Q: What does HSE06 hybrid DFT give for Mg3TaAu4 [P4/mmm] (using the Mg3HfAu4 cell parameters)?
A: The elastic constant C33 is 117.2 GPa, the elastic constant C44 is 60.11 GPa, the ν (Hill average) is 0.323, the isotropic aggregate V_P is 3.321 km s⁻¹, the transverse sound velocity v_t of the polycrystalline aggregate is 1.698 km s⁻¹ and the elastic-constant Debye temperature T_D is 215.2 K.